Calculated properties

A slab model of the (100) surface of FeAs2 (iron diarsenide) (approximately 10 Å thick, with Bi on the outermost As sites) was studied in r2SCAN (remark: doubtful), where its work function φ equals 4.2 eV.
Within RPBE, the (110) facet of Fe4Ni3 [C2/m, no. 12] (3.9 Å thick layer) is found to have a work function φ of 4.1 eV.
The (11-20) facet of CoNiSi4 [R-3m, no. 166] (3.8 Å thick layer) was studied in PBEsol, where its work function φ equals 4.7 eV.
The (110) facet of monoclinic trinickel tetraselenide (10.4 Å thick layer) was studied in PBEsol, where its work function φ equals 5.0 eV.
Within LDA, C_N (1-fold site) in a sheet of BiMoN3 (16.7% C doping) (remark: doubtful) is found to have a work function φ of 7.8 eV.
Within PBE, a slab model of the (010) surface of RhSi (rhodium silicide) (approximately 9 Å thick, with Ir on the outermost Rh sites) is found to have a work function φ of 4.7 eV.
Within rSCAN, a slab model of the (001) surface of RhGe (rhodium germanide) (thickness t ≈ 10 Å) is found to have a work function φ of 4.7 eV.
Within PBE, the (11-20) surface of Sn3CGe2 [P3m1] (6.2 Å film) is found to have a work function φ of 4.4 eV.